Computed values

| Formula | Symmetry | Case | Theory | Remark | Result |
|---|---|---|---|---|---|
| c-boron nitride | - | P_N | DD-RSH-CAM | - | zero phonon line (electron capture at charge +1) 5.78 eV; relaxation energy (electron capture at charge +1) 0.66 eV; mean phonon energy (electron capture at charge +1) 140 meV; lower bound on the Huang Rhys factor (electron capture at charge +1) 4.7; classical barrier to nonradiative capture (electron capture at charge +1) 9.86 eV; emission peak if radiative (electron capture at charge +1) 5.11 eV |
| (0001)-oriented wurtzite-type Al0.75Sc0.25N between Zr-terminated ZrB2(0001) electrodes at zero bias | - | 8 cation planes thick, ordered alloy with zigzag chains of the rarer cation, AlB2-type ZrB2 strained to fit the film, abrupt single-domain model, planes counted from the interface that the polarization points away from | r²SCAN+rVV10 | not checked against measurements | out-of-plane polar cation-anion offset in cation plane 1 0.68 Å; out-of-plane polar cation-anion offset in cation plane 2 0.59 Å; out-of-plane polar cation-anion offset in cation plane 3 0.59 Å; out-of-plane polar cation-anion offset in cation plane 4 0.59 Å; out-of-plane polar cation-anion offset in cation plane 5 0.59 Å; out-of-plane polar cation-anion offset in cation plane 6 0.60 Å |
| amorphous In-Ga-Zn oxide (In:Ga:Zn = 5:1:6) | - | O atom (bonded to 3 In and 1 Zn at 2.09 to 2.28 Å), defect-free, quenched sample 3 | LAK on r²SCAN geometries | such values missed their lab check; a learned potential made the glass | quadrupole coupling C_Q of ¹⁷O -1.19 MHz |
| MoP (molybdenum monophosphide) | P-6m2, #187 | vacancy-mediated Cu diffusion, on the P sublattice, in a pair with one P vacancy | PBEsol on r²SCAN geometries | not checked against measurements | solute-vacancy binding energy (positive if they attract) -0.03 eV |
| bilayer SnSe2 in antiparallel alignment as it slides from the AbC AcB to the AbC BaC configuration | - | biaxial strain of +2%, stacking sequence read from the bottom up, capital letters denote anions | optB86b-vdW | not checked against measurements; sensitive to the choice of valence shells | interlayer binding energy 21.73 meV/Å²; sliding barrier 30.75 meV per unit cell; sliding barrier per area 2.325 meV/Å²; peak interlayer shear stress 518 MPa |
| gas-phase ion-pair formation e⁻ + CH2NMe2 → NMe2⁺ + CH2⁻ + e⁻ | - | parent molecule: dimethylaminomethyl radical | ωB97M-V//ωB97X-D3(BJ) | not checked against measurements; a ground state's spin is unsure; the ion is taken intact, though it has a lower isomer | thermochemical threshold energy at 0 K 12.30 eV |
| gas-phase ion-pair formation e⁻ + Mo(NtBu)Cl2 → Mo(NtBu)Cl⁺ + Cl⁻ + e⁻ | - | - | B2GP-PLYP-D3(BJ)//ωB97X-D3(BJ) | not checked against measurements; spin-contaminated | thermochemical threshold energy at 0 K 8.11 eV |
| HBr-adsorbed a-InGaZnO4 (0.9 HBr/nm², initially bare surface) | - | 1.16 nm² slab cell | r²SCAN+rVV10 | one patch of a glass that a learned potential made | shift of the vacuum level from the unmodified surface (against the potential deep in the slab) -0.13 eV |
| SiF2I* → SiFI* + F* step on the Ni-terminated δ-Ni2Si(100) slab (axes b < a < c) | - | - | RPBE//rev-vdW-DF2 | a bond is so stretched that an adsorbate may be little more than its pieces | activation barrier from the adsorbed reactant 1.25 eV |
| gaseous TeI2 | - | name: tellurium diiodide | ωB97M-V//ωB97X-D3(BJ) | not checked against measurements | vertical ionization energy 8.23 eV; adiabatic ionization energy 8.25 eV; adiabatic electron affinity 2.64 eV |
| SiF-NH + HF/H3O⁺ reaction (aq, Si–N cleavage, corner site of the Si4(NH)6 cage model of silicon nitride, other corners bearing H) | - | associative route in 1 M pre-associated etchant with 3 extra explicit solvent waters | LC-ωPBE-D3(BJ)/SMD//B3LYP-D4 | this method missed its lab check; ωB97M-V's Si-N barriers are far below those from measured etch rates | Gibbs energy barrier at 25 °C (largest rise from the reactants or any minimum reached first) 12.9 kJ/mol; log10 of the Eyring rate per bond in s⁻¹ (25 °C, 1 mol/L of preassociated etchant) 10.5 |
| reaction Ru(EtCp)(dmpd)* + H* → Ru(dmpd)* + EtCpH* on Ru(0001) | - | EtCpH: 1-ethylcyclopentadiene, dmpd: 2,4-dimethylpentadienyl | rev-vdW-DF2 | this method missed its lab check; an adsorbed state has a lower form, perhaps behind a barrier; the path may rise further; only an estimate, as no saddle converged | activation barrier from the separately adsorbed reactants 0.86 eV |
| As in place of one Ti atom 2.8 Å below the Si/Ti-terminated C54-TiSi2(131) surface | - | axes a < b < c, As relaxes off the site | RPBE on rescaled rev-vdW-DF2 geometries | the same calculation in rev-vdW-DF2 missed its lab check on pure metals; metastable, as a structure with a displaced host atom lies lower | substitution energy (As taken from gaseous AsH3 minus 3/2 H2, Ti returned to solid Ti) 3.52 eV; segregation energy (from the like site 4.6 Å deep, negative if this site is favored) 0.00 eV |
| amorphous Si3N4 with 4.3 NH2 and 4.3 NH per nm² | - | reaction N-H* + Ru(dmpd)2 → N-Ru(dmpd)* + Hdmpd (Ru(dmpd)2 = bis(2,4-dimethylpentadienyl)ruthenium), 1.16 nm² cell, gas at 10 Pa | transition-state theory on r²SCAN+rVV10 | this method missed its lab check on sticking probabilities; its edge-sharing tetrahedra may be unusually reactive; one patch of a glass that a learned potential made; the slab has a lower form | Arrhenius activation energy of the reaction from the adsorbed state (250 °C) 1.07 eV; log10 of the prefactor of the reaction from the adsorbed state in s⁻¹ (250 °C) 11.7; log10 of the rate constant of the reaction from the adsorbed state in s⁻¹ (250 °C) 1.3; log10 of the reverse rate constant in s⁻¹ (250 °C) 8.7; log10 of the reaction probability per collision (250 °C) -10.5 |
| the gas-phase dissociation CoH2F⁻ → CoHF⁻ + H | - | - | ωB97M-V//ωB97X-D3(BJ) | not checked against measurements; a structure keeps a stray imaginary mode | dissociation energy at 0 K 2.19 eV |
| Si replacing Ga near the interface of an amorphous Al2O3 layer on amorphous InGaZnO4 | - | within non-crystalline InGaZnO4, 2.1 Å from interface no. 1 | HSE | one site in one model; shallow levels aren't counted | stable charge across the gap of amorphous InGaZnO4 1 e |
| gaseous VH | - | name: vanadium monohydride | binary-encounter-Bethe (BEB) theory on Hartree-Fock orbitals with an ωB97M-V threshold | not checked against measurements; Hartree-Fock's electronic state may differ from DFT's | electron-impact ionization rate coefficient (Maxwellian electrons, kT = 2 eV) 8.7e-16 m³/s; electron-impact ionization rate coefficient (Maxwellian electrons, kT = 3 eV) 4.1e-15 m³/s; electron-impact ionization rate coefficient (Maxwellian electrons, kT = 5 eV) 1.6e-14 m³/s; electron-impact ionization rate coefficient (Maxwellian electrons, kT = 10 eV) 5.6e-14 m³/s |
| a free-standing (011) film of 4 cation layers cut from polar orthorhombic (Pca21) HfO2 | - | polar axis c, bare | r²SCAN+rVV10 | this method missed its lab check; it may have no barrier to the lower form; only metastable | change from the bulk in the spacing between cation layers 1 and 2 (counted from the polarization's positive face) -7.8 %; change from the bulk in the spacing between cation layers 2 and 3 (counted from the polarization's positive face) 9.1 %; change from the bulk in the spacing between cation layers 3 and 4 (counted from the polarization's positive face) -15.2 % |
| Li_i in amorphous Sc2O3 | - | charge state q = +1, arithmetic mean over cells | r²SCAN | not checked against measurements; a learned potential made the glass | barrier to migrate 10 Å from its lowest site 1.31 eV |
| otherwise H-terminated Ge(110) | - | band of the umbrella of SiH3 bonded to Ge (one mode per cell) at the reacting site after the step SiH4(g) → SiH3* + H* (at two bonded surface atoms (bare Ge and bare Ge)), 1.4 nm² per periodic cell | GGA-PBEsol | the product may have lower forms | harmonic wavenumber 796 cm-1 |
| formation of adsorbed 1,5-cyclooctadiene and O* from cyclo[CH(O)CH2CH2CHCHCH2CH2CH]* on Ir(211) | - | cod: 1,5-cyclooctadiene | RPBE//rev-vdW-DF2 | - | activation barrier from the adsorbed reactant 0.97 eV |
| gaseous SiCl(OMe)3 | - | name: chlorotrimethoxysilane | ωB97M-V//ωB97X-D3(BJ) | not checked against measurements | vertical ionization energy 10.85 eV; adiabatic ionization energy 9.96 eV |
| pyridine adsorbed on Si(100)-(2×1), with one OH and one H on each dimer, and every OH on the same side of the row | - | not dissociated, surface concentration 0.85E14 cm-2 | r²SCAN+rVV10 | - | net Bader charge on the adsorbate 0.07 e; vacuum level shift on adsorption -0.51 eV |
| product complex of the gas-phase ligand exchange MoOF4 + SiH3N(CH3)2 → MoO(N(CH3)2)F3 + SiH3F | - | singlet state | ωB97X-D3(BJ) | - | Si-F distance (bond that the reaction forms) 1.64 Å; Si-F Mayer bond order (bond that the reaction forms) 0.88 |
| gas-phase reaction Ti(NHtBu)(NMe2)3 → Ti(NH2)(NMe2)3 + Me2C=CH2 | - | - | transition-state theory on ωB97M(2)//PBE0-D3(BJ) | not checked against measurements | log10 of the high-pressure rate constant in s⁻¹ (200 °C) -18.7; log10 of the high-pressure rate constant in s⁻¹ (300 °C) -13.1; log10 of the high-pressure rate constant in s⁻¹ (400 °C) -9.2 |
| [Ge(HPO4)(OH)4]2- in aqueous media | - | trigonal bipyramidal, singlet, ligand bound by 1 phosphoryl O, protonated at phosphoryl O; ligand, in any protonation state: phosphate | B3LYP-D4/C-PCM with 12 explicit outer waters | - | mean bond length from Ge to the ligand's phosphoryl O 1.955 Å; mean bond length from Ge to hydroxide 1.831 Å; number of hydrogen bonds donated to the outer waters 2; number of hydrogen bonds accepted from the outer waters 9 |
| gas-phase dissociative electron attachment e⁻ + SiCl3(OSiMe3) → SiCl3 + OSiMe3⁻ | - | - | PBE0-D3(BJ)//ωB97X-D3(BJ) | not checked against measurements | thermochemical threshold energy at 0 K 2.88 eV |
| otherwise H-covered Si(001)-2×1, with one Ge atom in the nearest like top site that isn't bonded to the site | - | reaction Cl* + H* → HCl(g) (recombinative desorption) at the two atoms of one dimer (Si-Cl and Si-H), 2.36 nm² cell | r²SCAN+rVV10 | not checked against measurements | reaction energy (to the separated products) 3.07 eV |
| monoclinic (P21/c) Hf0.5Zr0.5O2 with Al on 6.25% of the cation sites, Sc on 6.25% of the cation sites and compensating vacancies on 3.12% of the O sites | - | stress-free, one quasi-random Hf14Zr14Al2Sc2O62 cell | r²SCAN+rVV10 | - | mean static permittivity (at fixed strain) 18.2; lowest principal static permittivity (at fixed strain) 15.4; middle principal static permittivity (at fixed strain) 18.8; highest principal static permittivity (at fixed strain) 20.4 |
| Sc-doped wurtzite GaN with Sc on 4.17% of cation sites | - | zero stress, one Ga46Sc2N48 special quasirandom structure (SQS) | r²SCAN+rVV10 | - | mean Bader charge of Ga 1.67 e; mean Bader charge of Sc 1.90 e; mean Bader charge of N -1.67 e |
| Sigma-3 (112)[1-10] symmetric tilt grain boundary in face-centred cubic Ag | - | - | r²SCAN | not checked against measurements | work of cleaving the perfect crystal on the boundary's planes 2.08 J/m² |
| SiCl3CH3 adsorbed on the Si-terminated TiSi(210) surface (b < c < a) | - | - | rev-vdW-DF2 | - | shortest bond from adsorbate Cl to surface Ti 2.70 Å; C-H bond length within the adsorbate 1.10 Å; C-Si bond length within the adsorbate 1.84 Å; longest Si-Cl bond length within the adsorbate 2.11 Å |